Calculated properties

Compound  System  Functional  Remark  Result
rutile cell of 8 TiO2 formula units with substitution of 2 Ta for Ti and 2 N for O  lowest-energy configuration found, zero stress, space group P1  r2SCAN+rVV10  not checked against measurements  average bond length dav of Ta 1.997 angstrom; shortest Ta–ligand distance 1.959 angstrom; effective coordination number (ECoN) of Ta 5.9; max. Ta displacement from ideal site 0.06 angstrom; average bond length dav of Ti 1.964 angstrom; shortest Ti–ligand distance 1.860 angstrom
Ti-site co-substituted α-PbO2-type TiO2 (1 Zn + 2 Ta, 8-f.u. cell)  lowest-energy configuration found, zero stress, space group C2  r2SCAN+rVV10  not checked against measurements; the α-PbO2-type cell's phonons weren't tested  average bond length dav of Ta 1.973 angstrom; effective coordination number (ECoN) of Ta 5.7; average bond length dav of Ti 1.938 angstrom; effective coordination number (ECoN) of Ti 5.4; average bond length dav of Zn 2.060 angstrom; effective coordination number (ECoN) of Zn 5.5
perovskite CaTiO3:Mg,Ta (1 Mg_Ti + 2 Ta_Ti per 8 f.u.)  lowest-energy configuration found, zero stress, space group P1  r2SCAN+rVV10  not checked against measurements  average bond length dav of Ta 1.975 angstrom; shortest Ta–ligand distance 1.932 angstrom; effective coordination number (ECoN) of Ta 5.9; max. Ta displacement from ideal site 0.01 angstrom; max. O displacement from ideal site 0.53 angstrom